DFT results

Q: What does PBEsol give for a 6-atom Sn cluster on the β-Si3N4(10-10) surface with NH2 and NH groups at 4.5 and 4.5 per nm², respectively (minimum-energy configuration found, non-reacted with the surface) (remark: the same calculation in r2SCAN+rVV10 missed its lab check)?
A: The energy to split into supported clusters of 4 and 2 atoms is 2.60 eV and the energy to split into supported clusters of 3 and 3 atoms is 3.78 eV.

Task: estimate the rev-vdW-DF2 result for a cluster of 6 Ti atoms on a MoTe2 monolayer (minimum-energy configuration found, non-reacted with the surface) (remark: the same calculation in r2SCAN+rVV10 missed its lab check; rests on an intact structure that is metastable against reacting with the surface).
Answer: energy to split into supported clusters of 4 and 2 atoms 3.47 eV